Formula  Symmetry  Functional  Result
VMoN₂  P312  PET-OMat-S (machine-learned potential)  C44 265.7 GPa; Poisson's ratio from the Hill-averaged bulk and shear moduli 0.225; longitudinal sound velocity vl (polycrystalline) 9.059 km s⁻¹; polycrystalline shear wave velocity 5.398 km s⁻¹; Debye temperature from elastic constants 842.4 K
NaRhSe₂  R3̄m  MACE-MPA-0 (machine-learned potential)  C44 15.84 GPa; Poisson's ratio from the Hill-averaged bulk and shear moduli 0.288; longitudinal sound velocity vl (polycrystalline) 3.546 km s⁻¹; polycrystalline shear wave velocity 1.936 km s⁻¹; Debye temperature from elastic constants 232.5 K
Ba₂Co₂OSe₂F₂  I4/mmm  DFT-HSE06  C44 35.60 GPa; maximum atom-resolved spin moment 2.630 μ_B; Poisson's ratio from the Hill-averaged bulk and shear moduli 0.282; longitudinal sound velocity vl (polycrystalline) 4.394 km s⁻¹; polycrystalline shear wave velocity 2.423 km s⁻¹; Debye temperature from elastic constants 301.2 K
K3TeO3F3  R3  SevenNet-l3i5 (machine-learned potential)  C44 18.01 GPa; Poisson's ratio from the Hill-averaged bulk and shear moduli 0.288; longitudinal sound velocity vl (polycrystalline) 3.963 km s⁻¹; polycrystalline shear wave velocity 2.161 km s⁻¹; Debye temperature from elastic constants 273.3 K
HfTi2AlB  P4/mmm  PET-OMat-S (machine-learned potential)  C44 71.10 GPa; Poisson's ratio from the Hill-averaged bulk and shear moduli 0.213; longitudinal sound velocity vl (polycrystalline) 6.335 km s⁻¹; polycrystalline shear wave velocity 3.825 km s⁻¹; Debye temperature from elastic constants 492.8 K
Ru₃NiSi₂  P4̄m2  PET-OMat-S (machine-learned potential)  C44 25.63 GPa; Poisson's ratio from the Hill-averaged bulk and shear moduli 0.406; longitudinal sound velocity vl (polycrystalline) 5.649 km s⁻¹; polycrystalline shear wave velocity 2.249 km s⁻¹; Debye temperature from elastic constants 312.4 K
Ti₂MoRu  Fm3̄m  WC  C44 58.45 GPa; Poisson's ratio from the Hill-averaged bulk and shear moduli 0.341; longitudinal sound velocity vl (polycrystalline) 6.123 km s⁻¹; polycrystalline shear wave velocity 3.006 km s⁻¹; Debye temperature from elastic constants 409.2 K
NbVMo2  Fm-3m  DFT-PBEsol  C44 63.28 GPa; Poisson's ratio from the Hill-averaged bulk and shear moduli 0.343; longitudinal sound velocity vl (polycrystalline) 6.142 km s⁻¹; polycrystalline shear wave velocity 3.005 km s⁻¹; Debye temperature from elastic constants 405.9 K
In₂Au₂Ag  P3̄m1  MACE-MPA-0 (machine-learned potential)  C44 14.04 GPa; Poisson's ratio from the Hill-averaged bulk and shear moduli 0.408; longitudinal sound velocity vl (polycrystalline) 2.705 km s⁻¹; polycrystalline shear wave velocity 1.067 km s⁻¹; Debye temperature from elastic constants 128.3 K
Ta3Nb  Fm-3m  DFT-PBEsol  C44 63.11 GPa; polarization-averaged intraband plasma energy 9.040 eV; orientationally averaged ρλ figure of merit 4.099 10⁻¹⁶ Ω m²; Poisson's ratio from the Hill-averaged bulk and shear moduli 0.359; longitudinal sound velocity vl (polycrystalline) 4.364 km s⁻¹; polycrystalline shear wave velocity 2.047 km s⁻¹
AsCrF₆  R3̄  PET-OMat-S (machine-learned potential)  C44 39.48 GPa; Poisson's ratio from the Hill-averaged bulk and shear moduli 0.143; longitudinal sound velocity vl (polycrystalline) 4.417 km s⁻¹; polycrystalline shear wave velocity 2.850 km s⁻¹; Debye temperature from elastic constants 380.9 K
BAl₃AsSb₃  R3m  PET-OMAD-S (machine-learned potential)  C44 29.93 GPa; Poisson's ratio from the Hill-averaged bulk and shear moduli 0.275; calculated Vickers hardness (empirical relation) 4.910 GPa; longitudinal sound velocity vl (polycrystalline) 4.835 km s⁻¹; polycrystalline shear wave velocity 2.692 km s⁻¹; Debye temperature from elastic constants 306.8 K
Ca₂CdAl₇  P4mm  PET-OMAD-S (machine-learned potential)  C44 21.72 GPa; Poisson's ratio from the Hill-averaged bulk and shear moduli 0.315; longitudinal sound velocity vl (polycrystalline) 5.365 km s⁻¹; polycrystalline shear wave velocity 2.786 km s⁻¹; Debye temperature from elastic constants 336.6 K
PbSi7C8  F-43m  DFT-PBEsol  C44 194.4 GPa; Poisson's ratio from the Hill-averaged bulk and shear moduli 0.195; longitudinal sound velocity vl (polycrystalline) 9.345 km s⁻¹; polycrystalline shear wave velocity 5.750 km s⁻¹; Debye temperature from elastic constants 845.0 K
Mg3Cu2Pb  P4/mmm  PET-OMAD-S (machine-learned potential)  C44 19.49 GPa; Poisson's ratio from the Hill-averaged bulk and shear moduli 0.318; longitudinal sound velocity vl (polycrystalline) 3.765 km s⁻¹; polycrystalline shear wave velocity 1.945 km s⁻¹; Debye temperature from elastic constants 245.2 K
GaAlPN  P4̄m2  PET-OMAD-S (machine-learned potential)  C44 76.15 GPa; Poisson's ratio from the Hill-averaged bulk and shear moduli 0.274; calculated Vickers hardness (empirical relation) 9.546 GPa; longitudinal sound velocity vl (polycrystalline) 7.214 km s⁻¹; polycrystalline shear wave velocity 4.025 km s⁻¹; Debye temperature from elastic constants 540.1 K
Cd₂SPo  I4̄2d  DFT-PBEsol  C44 20.29 GPa; Poisson's ratio from the Hill-averaged bulk and shear moduli 0.367; longitudinal sound velocity vl (polycrystalline) 3.190 km s⁻¹; polycrystalline shear wave velocity 1.462 km s⁻¹; Debye temperature from elastic constants 157.3 K
CsSrAs  P4/nmm  PET-OMAD-S (machine-learned potential)  C44 4.00 GPa; Poisson's ratio from the Hill-averaged bulk and shear moduli 0.311; longitudinal sound velocity vl (polycrystalline) 2.685 km s⁻¹; polycrystalline shear wave velocity 1.406 km s⁻¹; Debye temperature from elastic constants 137.1 K
ordered In₀.₈Al₀.₂Sb  I4̄m2  MACE-MPA-0+D3(BJ) (machine-learned potential)  C44 27.20 GPa; Poisson's ratio from the Hill-averaged bulk and shear moduli 0.327; calculated Vickers hardness (empirical relation) 2.787 GPa; longitudinal sound velocity vl (polycrystalline) 3.632 km s⁻¹; polycrystalline shear wave velocity 1.842 km s⁻¹; Debye temperature from elastic constants 190.8 K
LaPtP  I4₁md  PET-MAD-S 1.6 (machine-learned potential)  C44 37.03 GPa; Poisson's ratio from the Hill-averaged bulk and shear moduli 0.323; longitudinal sound velocity vl (polycrystalline) 3.968 km s⁻¹; polycrystalline shear wave velocity 2.029 km s⁻¹; Debye temperature from elastic constants 244.5 K
GaAl₂P₂Sb  P3m1  DFT-PBEsol  C44 33.88 GPa; Poisson's ratio from the Hill-averaged bulk and shear moduli 0.270; calculated Vickers hardness (empirical relation) 5.897 GPa; longitudinal sound velocity vl (polycrystalline) 5.788 km s⁻¹; polycrystalline shear wave velocity 3.247 km s⁻¹; Debye temperature from elastic constants 378.5 K
Sr4As2HBr  R-3m  PET-OMAD-S+D3(BJ) (machine-learned potential)  C44 28.58 GPa; Poisson's ratio from the Hill-averaged bulk and shear moduli 0.231; longitudinal sound velocity vl (polycrystalline) 3.617 km s⁻¹; polycrystalline shear wave velocity 2.138 km s⁻¹; Debye temperature from elastic constants 234.3 K
Y₂AgAl₇  P4̄m2  PET-MAD-S 1.6 (machine-learned potential)  C44 23.63 GPa; Poisson's ratio from the Hill-averaged bulk and shear moduli 0.329; longitudinal sound velocity vl (polycrystalline) 5.321 km s⁻¹; polycrystalline shear wave velocity 2.686 km s⁻¹; Debye temperature from elastic constants 331.7 K
GeSi7C8  F-43m  DFT-PBEsol  C44 235.6 GPa; Poisson's ratio from the Hill-averaged bulk and shear moduli 0.173; calculated Vickers hardness (empirical relation) 27.42 GPa; longitudinal sound velocity vl (polycrystalline) 11.29 km s⁻¹; polycrystalline shear wave velocity 7.105 km s⁻¹; Debye temperature from elastic constants 1062 K
SrCaAuSb  F4̄3m  DFT (LDA)  C44 17.37 GPa; Poisson's ratio from the Hill-averaged bulk and shear moduli 0.307; longitudinal sound velocity vl (polycrystalline) 3.431 km s⁻¹; polycrystalline shear wave velocity 1.812 km s⁻¹; Debye temperature from elastic constants 203.2 K
CsRbGa₂O₄  I4̄  MACE-MPA-0 (machine-learned potential)  C44 30.16 GPa; Poisson's ratio from the Hill-averaged bulk and shear moduli 0.320; longitudinal sound velocity vl (polycrystalline) 4.365 km s⁻¹; polycrystalline shear wave velocity 2.247 km s⁻¹; Debye temperature from elastic constants 287.1 K
RhZn₂Al₆  P6̄2m  DFT-HSE06  C44 17.24 GPa; Poisson's ratio from the Hill-averaged bulk and shear moduli 0.328; longitudinal sound velocity vl (polycrystalline) 5.405 km s⁻¹; polycrystalline shear wave velocity 2.736 km s⁻¹; Debye temperature from elastic constants 365.9 K
TiIrCu₂  P4/mmm  PET-OMat-S (machine-learned potential)  C44 86.10 GPa; Poisson's ratio from the Hill-averaged bulk and shear moduli 0.337; longitudinal sound velocity vl (polycrystalline) 4.864 km s⁻¹; polycrystalline shear wave velocity 2.412 km s⁻¹; Debye temperature from elastic constants 338.9 K
TlHF₂  R3̄m  vdW-DF3-opt2  C44 0.04 GPa
B₅N₄P  I4̄  PET-OMat-S (machine-learned potential)  C44 331.8 GPa; Poisson's ratio from the Hill-averaged bulk and shear moduli 0.131; calculated Vickers hardness (empirical relation) 42.90 GPa; longitudinal sound velocity vl (polycrystalline) 14.16 km s⁻¹; polycrystalline shear wave velocity 9.228 km s⁻¹; Debye temperature from elastic constants 1573 K
CsBiSTe  R3m  SevenNet-l3i5 (machine-learned potential)  C44 12.29 GPa; Poisson's ratio from the Hill-averaged bulk and shear moduli 0.320; longitudinal sound velocity vl (polycrystalline) 2.644 km s⁻¹; polycrystalline shear wave velocity 1.360 km s⁻¹; Debye temperature from elastic constants 136.5 K
BaIr2Ni  R-3m  MACE-MPA-0 (machine-learned potential)  C44 9.05 GPa; Poisson's ratio from the Hill-averaged bulk and shear moduli 0.339